RPBE//rev-vdW-DF2 gives dissociation of H from adsorbed AlH2(N(CH3)2), leaving AlH(N(CH3)2)* with H* also adsorbed, on the Al/Ir-terminated (110) facet of IrAl an energy of the transition state relative to the gas-phase reactant of -2.92 eV. a collision-limit estimate on CCSD(T)//PBE0-D3(BJ) gives the gas-phase reaction AlH3(NEtMe2) → AlH3 + NEtMe2 (remark: not checked against measurements) a log10 of an upper bound on the high-pressure rate constant in s⁻¹ (200 °C) of 3.1, a log10 of an upper bound on the high-pressure rate constant in s⁻¹ (300 °C) of 5.6 and a log10 of an upper bound on the high-pressure rate constant in s⁻¹ (400 °C) of 7.4. RPBE on r2SCAN geometries gives Zr-site Ru in amorphous Zr41Si11N48 (mean across local environments, one per site) (remark: not checked against measurements; a learned potential made the glass; some hops don't start from their lowest state; some hops end in hardly any well; sites were chosen for an easy hop of the host's atom) a barrier to hop into a neighbouring Zr vacancy of 1.38 eV. transition-state theory on r2SCAN+rVV10 predicts that a single Co adatom on Cu(100) with Sn in a quarter of its top layer (remark: not checked against measurements; the adatom is metastable, as it's lower once it enters or rearranges the surface; the added element's arrangement is assumed; the prefactor is assumed, and may be tenfold off) has a rate per path of exchange with a surface atom (25 °C) of 290000 s⁻¹, a rate per path of exchange with a surface atom (100 °C) of 8.1e+06 s⁻¹, a rate per path of exchange with a surface atom (250 °C) of 3.6e+08 s⁻¹ and a rate per path of exchange with a surface atom (400 °C) of 3e+09 s⁻¹. r2SCAN+rVV10//rev-vdW-DF2 predicts that the OC(O)CHC(O)O/Pt(111) adsorption system (remark: the same calculation in rev-vdW-DF2 missed its lab check) has a formation energy (against H2O(g), CH4(g) and H2(g)) of 6.37 eV. transition-state theory on ωB97M-V//PBE0-D3(BJ) predicts that the gas-phase reaction BCl2(O2CH) → BHCl2 + CO2 (remark: not checked against measurements) has a log10 of the high-pressure rate constant in s⁻¹ (200 °C) of -6.3, a log10 of the high-pressure rate constant in s⁻¹ (300 °C) of -3.0 and a log10 of the high-pressure rate constant in s⁻¹ (400 °C) of -0.7. transition-state theory on rev-vdW-DF2//r2SCAN+rVV10 gives the reaction Si2H6(g) → SiH3* + SiH3* (dissociative adsorption) at two bonded surface atoms (bare Ge and bare Ge) on otherwise H-covered Ge(110) (1.36 nm² cell) (remark: r2SCAN+rVV10 missed its lab check on barriers) a log10 of the rate of crossing the barrier in s⁻¹ (from the gas at 1 Torr, per free site, 300 °C) of -4.0, a log10 of the rate of crossing the barrier in s⁻¹ (from the gas at 1 Torr, per free site, 400 °C) of -3.2, a log10 of the rate of crossing the barrier in s⁻¹ (from the gas at 1 Torr, per free site, 500 °C) of -2.6, a log10 of the rate constant of crossing the barrier in s⁻¹ (from the adsorbed state, 300 °C) of 3.8, a log10 of the rate constant of crossing the barrier in s⁻¹ (from the adsorbed state, 400 °C) of 4.9 and a log10 of the rate constant of crossing the barrier in s⁻¹ (from the adsorbed state, 500 °C) of 5.8. ωB97M-V/SMD//B3LYP-D4 predicts that the second intermediate in the aqueous cleavage of the Si-C bond of SiF3-CH3 (a cluster model of a low-k organosilicate) by F⁻ (4 further explicit waters, etchant at 1 mol/L, associative path; at this point: adduct) has a Si-C Wiberg bond order (bond to the leaving group) of 0.73, an intrinsic atomic orbital charge on the central Si of 1.89 e, an intrinsic atomic orbital charge on the leaving C of -0.93 e and a Si-O Wiberg bond order (new bond) of 0.33. ωB97M-V//r2SCAN+rVV10 predicts that H2 adsorbed on surface product of Ru(tmm)(CO)3 + O-H* → O-Ru(CO)3(tmm·H)* on a-TiO2 with 4.1 OH sites per square nanometer (in-plane cell area 1.46 nm²) (remark: not checked against measurements; one patch of a glass that a learned potential made) has a molecular adsorption energy (negative if bound) of -0.12 eV. LAK on r2SCAN geometries gives an O atom (bonded to 2 In and 1 Zn; 3.37 Å from the defect) at interstitial H (charge -1; as H on metal; nearest metals Zn at 1.7 Å, In at 1.9 Å, In at 3.4 Å, Zn at 3.5 Å and Ga at 3.5 Å) in amorphous InGaZnO4 of low density (4.75 g/cm³) (remark: such values missed their lab check; a learned potential made the glass; usually not the lowest form at this charge; includes a lasting rearrangement of the glass) a quadrupole coupling C_Q of ¹⁷O of 2.89 MHz. r2SCAN+rVV10//rev-vdW-DF2 gives the reaction Ru(cymene)(tmm)* + O* → Ru(tmm)* + cyclo[C(CH(CH3)2)CH(O)CHC(CH3)CHCH]* on Ru(0001) (cymene: p-cymene, tmm: trimethylenemethane) (remark: the same calculation in rev-vdW-DF2 missed its lab check; the path may rise further; only an estimate, as no saddle converged) an activation barrier from the separately adsorbed reactants of 2.67 eV. LDA on r2SCAN+rVV10 geometries predicts that a free-standing (-111) slab of monoclinic (P21/c) Hf0.5Zr0.5O2 with 8 cation layers (Hf/Zr in alternate layers, double-sided adsorption, 4 H2O per side, cell area 44 Å²) (remark: the same calculation in r2SCAN+rVV10 missed its lab check) has a surface energy (mean of both faces, relative to the crystal and free H2O at 0 K) of -0.83 J/m2 and an energy change from the bare film (per H2O taken up, negative if favorable) of -1.492 eV. HSE06 (relaxed in HSE06) gives a substitutional nitrogen impurity (N_O) in amorphous Ga2O3 (O site originally coordinated by three Ga atoms at 1.82, 1.87 and 2.16 Å) (remark: a learned potential made the glass; not checked against measurements, and a related check on crystals missed; one site in one model) a reaction energy of filling the O vacancy (negative if favourable) (from ½N2, charge 0 when empty and -1 when filled, Fermi level at the conduction band minimum) of -0.86 eV and a reaction energy of filling the O vacancy (negative if favourable) (from ½N2, charge +2 when empty and -1 when filled, Fermi level at the conduction band minimum) of -2.26 eV. r2SCAN+rVV10 on rescaled r2SCAN geometries predicts that a neutral C vacancy defect (Vac_C) in Ta2C (ditantalum carbide) [#164] (μ_C taken from the elemental phase) (remark: not checked against measurements) has a defect formation energy of 3.63 eV. HISS gives interstitial H near the interface of SiO2 with the ±c faces of 4H-SiC (2.0 Å into the amorphous SiO2 from interface 2, the C face, (000-1), of 4H-SiC against SiO2, bonded to 1 O at charge +1, bonded to 1 C at charge -1, Fermi level at the VBM of 4H-SiC, against H2 molecules) (remark: one site in one model; the H stays a proton, with its electrons on the stack's own atoms; not checked against measurements) a formation energy (charge 0) of 0.54 eV. DFT (PBEsol) predicts that the band of the Ge-Si stretch of SiH3 bonded to Ge (one mode per cell) at the reacting site after the step SiH3CH3(g) → SiH3* + CH3* (at neighbouring atoms of two dimers in one row (bare Ge and bare Ge)) on otherwise H-covered Si(001)-2×1 (2.4 nm² cell) (remark: not checked against measurements; the product may have lower forms) has an infrared intensity (per cell, field normal to the surface) of 0.0 km/mol. PBEsol + Boltzmann transport with a constant relaxation time predicts that Heusler Ni2NbGa [Fm-3m] (r2SCAN structure) (remark: the same calculation in r2SCAN missed its lab check on Hall coefficients for a constant mean free path; the lattice has imaginary phonons at 295 K in one or more functionals) has an ordinary weak-field Hall coefficient at 295 K (negative if electron-like) of 1.66 ×10⁻¹⁰ m³/C. ωB97M-V//ωB97X-D3(BJ) gives the gas-phase dissociation GeMe(OH)3 → GeMe(OH)2 + OH (remark: not checked against measurements) a bond dissociation energy at 0 K of 4.53 eV. r2SCAN+rVV10//rev-vdW-DF2 gives *NH2N → *NH2 + *N over Mo(321) (remark: not checked against measurements) a reaction energy (each species adsorbed separately) of -2.53 eV. HSE06 hybrid DFT predicts that interstitial N in monoclinic ZrO2 [P21/c] (charge +2, spin 1/2, about C1 symmetry, nucleus: Zr with 7 O at 2.02 to 2.26 Å and 1 N at 2.61 Å, 2.61 Å from the atom with the most spin) (remark: the isotropic part is numerically unsure by about 3 MHz; the isotropic part lacks core polarization) has a principal ⁹¹Zr hyperfine value (smallest in size) of -6.97 MHz, a principal ⁹¹Zr hyperfine value (middle in size) of -8.04 MHz and a principal ⁹¹Zr hyperfine value (largest in size) of -10.4 MHz. r2SCAN molecular dynamics predicts that the C recoil in SiC (carborundum) [#216] (PKA bonded to 4 Si, 184-atom supercell, 0 K, recoil along [-0.08 -1 -0.75], 33° from the direction to a bonded neighbor, impact parameter 0.5 Å relative to the C atom 3.0 Å ahead) (remark: not checked against measurements; the damage lies in a narrow window, as a stronger kick left none) has a threshold displacement energy (for any lasting damage) of 28.4 eV and a threshold displacement energy (for a Frenkel pair, not necessarily of the struck atom) of 34.2 eV. r2SCAN+rVV10 predicts that one Ru atom on free-standing monolayer 1H-MoS2 with two neighbouring S vacancies in the upper face (at the transition state for passing through) has a deformation energy of the sheet of 3.67 eV. r2SCAN ΔSCF on HSE06 geometries predicts that a Si atom (bonded to 4 O at 1.58 to 1.68 Å; 2.4 Å from the defect's centre; 2.4 Å into the amorphous SiO2 from the interface at the N face (000-1) of GaN) at interstitial H (charge +1; 3.6 Å into the amorphous SiO2 from the interface at the N face (000-1) of GaN) in a stack of SiO2 on polar-face GaN (remark: atoms' shifts narrowly missed their lab check; one small model of the interface; the frozen core made Si's shifts 12% too large in test molecules) has a core-level Si 2p binding-energy shift (relative to the mean line inside the amorphous SiO2 without the defect) of 0.63 eV. ωB97M(2)//PBE0-D3(BJ) gives the gas-phase reaction SnCl3(NEt2) → SnCl2(NEt2) + Cl a bond dissociation enthalpy at 298 K of 335.2 kJ/mol. r2SCAN meta-GGA predicts that glide on (111) with slip vector 1/2[1-10] in GaSb (gallium(III) antimonide) [#216] (shuffle-type slip, 10×10²⁰ h⁺/cm³ of free carriers) has a slip vector length of 4.336 Å. optB88-vdW//rev-vdW-DF2 predicts that the (001) surface of ScSi [Cmcm] (axes: 4.0 × 9.9 × 3.7 Å) (remark: not checked against measurements) has a surface energy of 1.51 J/m2. HSE06 ΔSCF on r2SCAN geometries predicts that a metal with a share of the trapped electrons at an O vacancy holding one H (charge -1; with two electrons trapped on metals) in amorphous indium gallium zinc oxide with an atomic ratio of In:Ga:Zn = 10:1:1 (remark: not checked against measurements; a learned potential made the glass; without the cell's charged background, about 0.2 eV higher per unit of positive charge; most sites may ionize in a larger cell; some sites include a lasting rearrangement of the glass; most sites are probably less stable than at charge +1) has a core-level In 3d binding-energy shift (relative to its element's mean in the defect-free film, mean over 11 sites where that is In) of -0.48 eV, a core-level In 3d binding-energy shift (relative to its element's mean in the defect-free film, lowest of 11 sites where that is In) of -1.24 eV, a core-level In 3d binding-energy shift (relative to its element's mean in the defect-free film, highest of 11 sites where that is In) of -0.07 eV, a core-level In 3d binding-energy shift (relative to its element's mean in the defect-free film, mean over the 3 sites where it's bonded to 3 O) of -0.52 eV and a core-level In 3d binding-energy shift (relative to its element's mean in the defect-free film, mean over the 6 sites where it's bonded to 4 O) of -0.57 eV. ωB97X-D3(BJ) gives gaseous SO2Br2⁺ (doublet, cation of: dibromodioxosulfur) a S-O distance (center to ligand) of 1.404 Å, a S-Br distance (center to ligand) of 2.233 Å, a Br-S-Br angle of 79 degrees, a Br-S-O angle of 110 degrees and a O-S-O angle of 128 degrees. harmonic transition-state theory on RPBE//rev-vdW-DF2 predicts that CH2C(CH)O(a) → CH2CO(a) + CH(a) on the iridium (111) surface has a log10 of the forward rate constant in s⁻¹ (200 °C) of 8.0, a log10 of the forward rate constant in s⁻¹ (300 °C) of 8.9, a log10 of the forward rate constant in s⁻¹ (400 °C) of 9.5 and a log10 of the backward rate constant in s⁻¹ (300 °C, per site at unit coverages) of 4.6. r2SCAN+rVV10 predicts that HCHO on the bare (010) surface of orthorhombic NiSi (Pnma, b the shortest lattice parameter) (non-dissociative adsorption, θ = 0.89 nm⁻²) (remark: the thin slab distorts; the surface is metastable, as it has a lower form) has a shortest bond from adsorbate C to surface Si of 1.96 Å, a shortest bond from adsorbate O to surface Si of 1.66 Å, a largest change in C-O bond length on adsorption of 0.239 Å and a largest change in C-H bond length on adsorption of -0.015 Å. PBEsol + defect scattering theory gives TaSi2 (tantalum disilicide) [#180] (remark: not checked against measurements; this defect holds the excess only above a site fraction of about 5e-12 at 400 °C) a residual resistivity per at.% of excess Ta (dilute limit, with Ta on Si's site as the compensating defect) of 55.2 μΩ cm. DFT (PBEsol) predicts that MgIn [P4/mmm] (r2SCAN structure) has a ballistic conductance per area (across the (001) plane) of 0.873 ×10¹⁵ S/m², a ballistic conductance per area (across the (100) plane) of 0.946 ×10¹⁵ S/m², a ballistic conductance per area (across the (110) plane) of 1.03 ×10¹⁵ S/m², a ballistic conductance per area (across the (101) plane) of 0.930 ×10¹⁵ S/m² and a ballistic conductance per area (across the (111) plane) of 1.01 ×10¹⁵ S/m².